According to r2SCAN meta-GGA, the Al_Hf–Y_Hf center in polar orthorhombic HfO2 [Pca2_1] has a metastable (-1/0) thermodynamic transition level above the valence band edge of 0.62 eV and a metastable (-2/-1) thermodynamic transition level above the valence band edge of 0.59 eV.